According to DFT (r2SCAN), Mg2Zn2SiGeO8 (Cm) has a volume of 11.4 Å³/atom.

At the DFT-PBEsol level, ZrTiNb2Ni4Si8 (I4mm) shows a density of states within about 0.4 eV of the Fermi level of 0.620 states/eV per atom and an energy of mixing from TiNbNi2Si4 and ZrNbNi2Si4 in the P4mm structure of 12.17 meV/atom.

At the DFT-PBEsol level, Ca2Fe2Ge2N (C2/m) shows a density of states within about 0.4 eV of the Fermi level of 0.505 states/eV per atom.

At the DFT-PBEsol level, Si substituting for As (site 1 of 4) in Ga7AlAs8 (Cmm2) (1 in 16) (remark: doubtful) shows a substitution energy of 1.20 eV.

According to DFT-PBEsol, the (001) face of La2AsSe (I41/amd) (film thickness 9.1 Å) has a work function of 2.92 eV.

According to PET-OMat-S+D3(BJ) (machine-learned potential), neutral antisite As on the P sublattice (site 6 of 6) in Ga7P6As (Cm) (28-atom cell, chemical potentials of the pure elements) has a formation energy of 0.28 eV.

At the DFT (LDA) level, the (10-10) face of Ca3STe2 (P63/mmc) (film thickness 3.7 Å) shows an ionization potential of 3.94 eV.

At the DFT (r2SCAN) level, neutral antisite Ag on the Co sublattice (next to 4 Ag, 6 Co and 2 Ni) in Co4Ni3Ag (P2/m) (32-atom cell, chemical potentials of the pure elements) shows a formation energy of 0.86 eV.